Simulation summary

Compound  Space group  Case  Method  Remark  Result
the reaction Al(CH3)Cl* → Al(CH3)* + Cl* on Al-terminated γ-TiAl(110)  -  -  optB88-vdW//rev-vdW-DF2  this method puts whole depositions too far uphill  ΔEr (each adsorbed species calculated separately) 0.14 eV
a-La2O3  -  one H2O molecule, site of lowest insertion energy in one supercell, nearest atom of the unperturbed glass 2.45 Å from its center, tightest contact H–O 1.51 Å  r2SCAN+rVV10  not checked against measurements; a learned potential made the glass; bonds of the glass change; for the intact gas, which may also react with the glass; the energy may include a settling of the glass  gas insertion energy E_ins (w.r.t. the free gas, negative for binding) -0.95 eV; zero-point energy (ZPE) contribution to the energy of solution 0.09 eV
CCHO* + O* → CCO* + OH* on Mo(321)  -  -  harmonic transition-state theory on rev-vdW-DF2  this method missed its lab check on barriers  log10 k_fwd (s⁻¹ per site, unit coverages) at 200 °C -2.7; log10 k_fwd (s⁻¹ per site, unit coverages) at 300 °C 0.1; log10 k_fwd (s⁻¹ per site, unit coverages) at 400 °C 2.0; log10(k_rev/s⁻¹) at 300 °C, per site at unit coverages 5.5
the gas-phase ligand exchange TaCl5 + Al(N(CH3)2)3 → Ta(N(CH3)2)Cl4 + Al(N(CH3)2)2Cl  -  -  transition-state theory with Eckart tunneling on PW6B95-D3(BJ)//ωB97X-D3(BJ)  not checked against measurements; in ωB97M-V at 300 °C it's limited by collisions, so only an upper bound; a lower saddle may exist; overstated, as the saddle lies below the reactants; the pair may be trapped as a complex  log₁₀[k∞(100 °C)/(cm³ molec⁻¹ s⁻¹)] -9.7; log₁₀[k∞(200 °C)/(cm³ molec⁻¹ s⁻¹)] -9.6; log₁₀[k∞(300 °C)/(cm³ molec⁻¹ s⁻¹)] -9.7; log₁₀[k∞(400 °C)/(cm³ molec⁻¹ s⁻¹)] -10.1
Si(111), with one H on each top Si atom  -  O atom (in OH; bonded to H, and to Si of the surface; one of 2 alike) of reacted H2O2 (split into 2 × OH (on Si)), coverage 0.87 per nm²  r2SCAN ΔSCF on r2SCAN+rVV10 geometries  other products may be lower  BE(O 1s) relative to E_vac of the surface prior to adsorption (single-line experimental calibration) 536.64 eV
reaction of adsorbed TaNBr3 with adsorbed H to form adsorbed TaNBr2 and HBr on the N-terminated (10-11) surface of ε-TaN  -  -  harmonic transition-state theory on r2SCAN+rVV10//rev-vdW-DF2  the same calculation in rev-vdW-DF2 missed its lab check on barriers; only an estimate, as no saddle converged  log10 k_fwd (s⁻¹ per site, unit coverages) at 200 °C -12.3; log10 k_fwd (s⁻¹ per site, unit coverages) at 300 °C -7.7; log10 k_fwd (s⁻¹ per site, unit coverages) at 400 °C -4.5; log10(k_rev/s⁻¹) at 300 °C, per site at unit coverages 10.4
PbTe  No. 225  coherent twin on (111) whose composition plane is an anion layer, with a periodicity of 30 Å  TASK on r2SCAN geometries  not checked against measurements  computed decrease in band gap 0.102 eV; valence band maximum relative to that of the perfect crystal 0.033 eV; conduction-band-edge shift with respect to the defect-free crystal, ΔE_CBM -0.070 eV
gas-phase reaction Si(CH3)2(N(CH3)2)2 + SiF(OH)(OSiH3)2 → Si(CH3)2(N(CH3)2)(OSiF(OSiH3)2) + HN(CH3)2  -  second reactant: a molecular model of a silanol beside a fluoride; surface modeled: silica  ωB97X-D3(BJ)  -  r(Si–O) for the bond formed in the first product 1.66 angstrom; Mayer bond order between the newly bonded Si and O atoms in the first product 1.05; Si Hirshfeld charge (reaction site, first product) 0.47 e; new H–N bond length in the second product 1.01 angstrom; Mayer bond order of the second product's new hydrogen–nitrogen bond 0.98
reaction N2* → 2 N* on Si-terminated TiSi(210) (axes b < c < a)  -  -  harmonic transition-state theory on optB88-vdW//rev-vdW-DF2  the same calculation in rev-vdW-DF2 missed its lab check on barriers  log10 of the forward rate constant in s⁻¹ at 200 °C 2.6; log10 of the forward rate constant in s⁻¹ at 300 °C 4.1; log10 of the forward rate constant in s⁻¹ at 400 °C 5.2; log10(k_rev/s⁻¹) at 300 °C, per site at unit coverages -9.9; log10 of the fraction of gas-phase collisions with the surface that lead to reaction at 300 °C -5.1
HfO2:Ba (Pca2₁, 3.12% cation-site substitution, 1.56% of O sites vacant for charge balance)  -  film orientation (111), +2% biaxial strain, Hf31BaO63 simulation cell, one quasi-random structure  r2SCAN+rVV10  not checked against measurements  a lattice parameter 5.301 angstrom; b-axis lattice parameter 5.062 angstrom; c-axis lattice parameter 5.101 angstrom
α-cristobalite SiO2(101) with 4.9 single silanols per nm²  -  Si atom (in H3OSi; bonded to 2 H and O, and to O of the surface) of the adsorbed product of the step O-SiH2I* + H2O → O-SiH2(OH)* + HI (earlier: SiH2I2 binds at O-H and loses I as HI), coverage 0.61 per nm²  PBEsol ΔSCF on r2SCAN+rVV10 geometries  its lab check passed, but had no case like this; the product may have lower forms  BE(Si 2p3/2) relative to E_vac of the surface prior to adsorption (single-line experimental calibration) 107.70 eV; ΔBE(Si 2p3/2) vs. the substrate peak -0.70 eV
EtSH adsorbed on fluorinated anatase TiO2(101), with 5.2 terminal F and 5.2 bridging F per nm²  -  undissociated, 0.86 molecules/nm²  r2SCAN+rVV10  the gap nearly closes, so it's sensitive to the cell and method  adsorbate charge state from Bader charge analysis (net charge, electron gain negative) 0.20 e; vacuum level shift ΔE_vac due to adsorption -0.41 eV
the reaction RuH(PF3)3* → RuH(PF3)2* + PF3* on Al-terminated RuAl(100)  -  -  r2SCAN+rVV10//rev-vdW-DF2  this method puts whole depositions too far uphill; an adsorbate has partly split  ΔEr (each adsorbed species calculated separately) -0.42 eV
a-InGaZnO (In:Ga:Zn = 1:3:2)  -  H atom (neighbours Ga at 1.55 Å (which has 3 O); nearest O at 2.48 and 2.49 Å) at an O vacancy holding one H (charge 0; as H on metal; the missing O was bonded to 2 Ga and 1 Zn; nearest metals Zn at 1.4 Å, Ga at 1.9 Å, Ga at 2.3 Å, Zn at 3.1 Å and Zn at 3.7 Å)  HSE06 on r2SCAN geometries  a learned potential made the glass; this form is never the stable one in HSE06  spin-up minus spin-down s-electron count in the atomic PAW sphere 0.000 electrons
gaseous BMeEt⁺  -  singlet, cation of: ethyl(methyl)boron  ωB97X-D3(BJ)  -  energy of zero-point vibrations 2.823 eV
Σ73 (830)[001] symmetric tilt grain boundary in fcc Cu  -  -  r²SCAN  -  nearest-neighbor Cu-Cu distance (shortest) 2.25 angstrom
Cu2O  Pn-3m  interstitial H next to interstitial H, charge 0, C1 symmetry, local vibrational mode: the 4th highest of 6 found about its light atoms, a bend or wag of H across its bond to O  r²SCAN  the structure may be metastable in r2SCAN; the defect has a further local mode, which wasn't calculated  ω_harm 925 cm^-1; ¹⁸O-labelled mode wavenumber in the harmonic approximation (label replacing one ¹⁶O at 0.98 Å from the H of the defect) 923 cm^-1
gas-phase DEA reaction SnCl2(OH) + e⁻ → SnCl(OH) + Cl⁻  -  -  PBE0-D3(BJ)//ωB97X-D3(BJ)  not checked against measurements  thermodynamic threshold energy at 0 K -1.67 eV
holes self-trapped as a peroxide in the +2 charge state in amorphous indium zinc oxide (In:Zn atomic ratio 2:1)  -  on atoms within a few Å of an O site at the top of the valence band, originally bonded to Zn at 1.98 Å, Zn at 1.98 Å, In at 2.09 Å, In at 2.21 Å  HSE06  a learned potential made the glass; not checked against measurements, and a related check on crystals missed; one site in one model  (+2/0) transition level below the conduction band 1.20 eV; (+2/0) transition level above the valence band 0.61 eV
HF2⁻-mediated Si–O bond breaking with NH4⁺ participation in the SiO2 model compound Si(OH)3-OSiH3 in water  -  associative route in 1 M pre-associated etchant with 3 extra explicit solvent waters  ωB97M-V/SMD//B3LYP-D4  this method missed its lab check  gas-phase electronic energy term in the Gibbs free energy barrier ΔG‡ at 25 °C -23.9 kJ mol⁻¹; contribution of implicit solvation to the free energy of activation at 25 °C 2.9 kJ mol⁻¹; zero-point energy contribution to the Gibbs free energy of activation at 25 °C 14.1 kJ mol⁻¹; thermal enthalpy component of the free energy barrier at 25 °C -3.7 kJ mol⁻¹; −TΔS contribution to ΔG‡ at 25 °C 60.5 kJ mol⁻¹
AlH2Cl on Al/Sc-terminated Al3Sc(111)  -  -  r2SCAN+rVV10//rev-vdW-DF2  the same calculation in rev-vdW-DF2 missed its lab check; some starts fell apart, so it may be short-lived  Ead (negative = bound) -1.90 eV; formation energy, ΔE_form, using solid Al, HCl gas and H2 gas as references -1.99 eV
the reaction CH3CH2CHC* → CH3CHCHC* + H* on Ru(10-15)  -  -  optB88-vdW//rev-vdW-DF2  not checked against measurements  ΔEr (each adsorbed species calculated separately) -0.56 eV
F_O defect in a-In-Zn-O (In/Zn = 5/1)  -  charge -1, as a fluoride ion, with two electrons trapped near it, with F bonded to Zn at 2.08 Å, In at 2.15 Å  r²SCAN  a learned potential made the glass; the ion has left its site, so it's more like an interstitial near a neutral vacancy; in a larger cell the conduction band may take its electrons  highest harmonic wavenumber of the defect with the host atoms frozen 340 cm^-1; Bader charge q_Bader of that F -0.81 e
α-Al2O3(0001), hydroxylated, 15.3 bridging OH groups/nm²  -  reaction O-H* + ZnEt2 → O-ZnEt* + C2H6 (first ligand exchange), 1.37 nm² supercell  rev-vdW-DF2//r2SCAN+rVV10  r2SCAN+rVV10 missed its lab check on barriers  activation barrier relative to the adsorbed state 0.69 eV; transition state energy with respect to the isolated reactants 0.05 eV; backward barrier from the adsorbed products 1.74 eV; overall energy barrier including desorption (largest rise from any state to a later one) 0.69 eV